First-principles data

amorphous In-Ga-Zn oxide (In:Ga:Zn = 2:2:1), O atom (neighbours Ga at 1.86 Å (which has 4 O), In at 2.10 Å (5 O), In at 2.13 Å (6 O)), defect-free, quenched sample 5 / r2SCAN ΔSCF (remark: not checked against measurements; a learned potential made the glass) / core-electron binding energy shift ΔCEBE of O 1s from the O mean in the defect-free film: -0.12 eV
monoclinic HfO2(001) on amorphous SiO2, O atom (bonded to 1 Si at 1.67 Å and 2 Hf at 2.10 to 2.11 Å; 2.3 Å from the defect's centre; 0.3 Å into the monoclinic HfO2 from the interface) at an O vacancy (charge +1; spin moment 1 μB; 2.6 Å into the monoclinic HfO2 from the interface) in a stack / PBEsol ΔSCF on HSE06 geometries (remark: atoms' shifts narrowly missed their lab check; one small model of the interface; the mean of any spin-split line) / O 1s core-level shift relative to the same atom in the defect-free structure: 0.62 eV
Al2O3 on Ge(001), O atom (bonded to 3 Al at 1.76 to 2.04 Å; 1.5 Å into the amorphous Al2O3 from the interface) in a stack / HSE06 ΔSCF (remark: atoms' shifts narrowly missed their lab check; one small model of the interface) / O 1s BE shift (reference: mean peak position inside the amorphous Al$_{2}$O$_{3}$ film): -0.95 eV
amorphous In-Zn mixed oxide with a molar In-to-Zn ratio of 1:5, O atom (neighbours Zn at 1.93 Å (which has 4 O), Zn at 1.95 Å (3 O), In at 2.01 Å (5 O); 2.89 Å from the defect) at an O vacancy holding one H (charge +1; as H on metal; the missing O was bonded to 4 Zn; nearest metals Zn at 1.8 Å, Zn at 1.8 Å, Zn at 2.4 Å, Zn at 2.9 Å and Zn at 3.1 Å) / HSE06 ΔSCF on r2SCAN geometries (remark: not checked against measurements; a learned potential made the glass; without the cell's charged background, about 0.2 eV higher per unit of positive charge) / core-electron binding energy shift ΔCEBE of O 1s from the O mean in the defect-free film: -0.88 eV
baddeleyite-type hafnium oxide, complex formed by a silicon-for-hafnium substitution and a hydrogen interstitial (Si$_{Hf}$–H$_{i}$), charge +1, atom: O with 1 H at 0.99 Å, 3 Hf at 2.18 to 2.31 Å and 1 O at 2.69 Å, 1.0 Å from the defect / HSE06 ΔSCF on r2SCAN geometries (remark: such values missed their lab check) / O 1s core-level shift relative to the same site in the perfect crystal: 1.51 eV / ΔE$_{B}$(O 1s) relative to the perfect-crystal O site average: 1.77 eV
amorphous In-Ga-Zn-O (In:Ga:Zn = 1:1:2), O atom (of a hydroxyl; neighbours Zn at 2.06 Å (which has 5 O), Zn at 2.12 Å (5 O), In at 2.20 Å (5 O); H at 0.995 Å; 1.0 Å from the defect) at interstitial H (charge -1; as a hydroxyl; nearest metals In at 2.5 Å, In at 2.6 Å, Zn at 2.6 Å, Zn at 2.8 Å and In at 2.9 Å) / HSE06 ΔSCF on r2SCAN geometries (remark: a learned potential made the glass; metals trap two of the electrons, and in HSE06 such forms are almost never as stable as charge +1; without the cell's charged background, about 0.2 eV higher per unit of positive charge) / core-electron binding energy shift ΔCEBE of O 1s from the O mean in the defect-free film: 0.39 eV
amorphous In-Ga-Zn-O (In:Ga:Zn = 1:3:6), O atom (of a hydroxyl; neighbours Zn at 1.94 Å (which has 4 O), Zn at 2.07 Å (3 O), Ga at 2.34 Å (5 O); H at 0.979 Å; 0.98 Å from the defect) at interstitial H (charge -1; as a hydroxyl; nearest metals Zn at 2.4 Å, Zn at 2.5 Å, Ga at 2.8 Å, Ga at 2.9 Å and Zn at 2.9 Å) / LAK ΔSCF on r2SCAN geometries (remark: a learned potential made the glass; it may ionize in a larger cell; metals trap two of the electrons, and in HSE06 such forms are almost never as stable as charge +1; without the cell's charged background, about 0.2 eV higher per unit of positive charge) / core-electron binding energy shift ΔCEBE of O 1s from the O mean in the defect-free film: 0.77 eV
OH-terminated α-cristobalite SiO$_{2}$(101) bearing 4.9 single Si–OH groups per square nanometer, O atom (bonded to O and Si of the surface) of adsorbed atomic O, coverage 0.61 per nm² / r2SCAN ΔSCF on r2SCAN+rVV10 geometries (remark: not checked against measurements; at best metastable, as a reacted form is lower; a bond of the surface opens; less sure, as electrons probably drifted into a level that the hole pulls down) / O 1s binding energy shift relative to O bonded to 2 H in gas-phase H$_{2}$O: -1.04 eV / O 1s final-state shift (screening part only) vs. O bonded to 2 H in H$_{2}$O(g): -2.86 eV
amorphous InGaZnO4 of low density (4.75 g/cm³), O atom (of a hydroxyl; neighbours Zn at 2.08 Å (which has 4 O), In at 2.20 Å (5 O), In at 2.21 Å (6 O); H at 0.975 Å; 0.98 Å from the defect) at interstitial H (charge -1; as a hydroxyl; nearest metals In at 2.5 Å, Zn at 2.5 Å, In at 2.8 Å, Ga at 2.9 Å and In at 3.0 Å) / LAK ΔSCF on r2SCAN geometries (remark: a learned potential made the glass; metals trap two of the electrons, and in HSE06 such forms are almost never as stable as charge +1; without the cell's charged background, about 0.2 eV higher per unit of positive charge) / core-electron binding energy shift ΔCEBE of O 1s from the O mean in the defect-free film: 1.75 eV
amorphous In-Zn mixed oxide with a molar In-to-Zn ratio of 1:3, O atom (neighbours Zn at 1.98 Å (which has 4 O), Zn at 1.99 Å (4 O), Zn at 2.06 Å (3 O), In at 2.10 Å (5 O); 2.74 Å from the defect) at an O vacancy (charge 0; the missing O was bonded to 2 In and 2 Zn; nearest metals Zn at 1.6 Å, Zn at 1.8 Å, In at 1.9 Å, In at 2.8 Å and Zn at 2.9 Å) / HSE06 ΔSCF on r2SCAN geometries (remark: not checked against measurements; a learned potential made the glass) / core-electron binding energy shift ΔCEBE of O 1s from the O mean in the defect-free film: 0.24 eV
Si4O5N2 on Si(001), O atom (bonded to 2 Si at 1.61 to 1.63 Å with an angle of 126°; 3.3 Å from the defect's centre; 5.4 Å into the amorphous Si4O5N2 from the interface) at a Si dangling bond (backed by two N and one O) with added F (charge 0; 2.4 Å into the amorphous Si4O5N2 from the interface) in a stack / HSE06 ΔSCF (remark: atoms' shifts narrowly missed their lab check; one small model of the interface) / O 1s core-level shift relative to the same atom in the defect-free structure: -0.11 eV
amorphous In-Ga-Zn-O (In:Ga:Zn = 2:1:1), O atom (neighbours Zn at 1.92 Å (which has 4 O), In at 2.06 Å (6 O), In at 2.13 Å (6 O), In at 2.23 Å (5 O); 3.37 Å from the defect) at an O vacancy holding one H (charge -1; as H on metal; the missing O was bonded to 1 In and 2 Ga; nearest metals Ga at 1.9 Å, In at 2.0 Å, Ga at 2.7 Å, Zn at 3.1 Å and Zn at 3.3 Å) / r2SCAN ΔSCF (remark: not checked against measurements; a learned potential made the glass; it may ionize in a larger cell; metals trap two of the electrons, and in HSE06 such forms are almost never as stable as charge +1; without the cell's charged background, about 0.2 eV higher per unit of positive charge) / core-electron binding energy shift ΔCEBE of O 1s from the O mean in the defect-free film: 0.10 eV